Calculated properties

DD-r2SCAN run on diamond cubic silicon (Fd-3m), C–Al defect pair (C_i–Al_Si), spin-polarized, total moment 1 μB at charge state 0 and 0 μB at charge state -1, not the lowest-energy structure but a metastable one at charge state -1 (remark: such values missed their lab check) finished: reorganization energy in charge state 0, from the optimized geometry of charge state -1 = 0.09 eV, electron–phonon coupling strength (Huang–Rhys factor) in charge state 0, from the geometry of charge state -1 = 2.8, effective phonon frequency ħΩ for charge state 0 in the 0/-1 configuration coordinate diagram = 32 meV, reorganization energy in charge state -1, from the optimized geometry of charge state 0 = 0.09 eV, electron–phonon coupling strength (Huang–Rhys factor) in charge state -1, from the geometry of charge state 0 = 2.7, effective phonon frequency ħΩ for charge state -1 in the 0/-1 configuration coordinate diagram = 34 meV
hybrid DFT (HSE06) run on W on Ga's site near the interface of amorphous HfO2 on amorphous InGa3Zn2O8, 0.9 Å into the amorphous InGa3Zn2O8 from interface 2, at a site bonded to 4 O (remark: one site in one model; this method missed its lab check) finished: isotropic hyperfine coupling constant A_iso of the 183W nucleus with the most spin density, charge state +2 = -143.6 MHz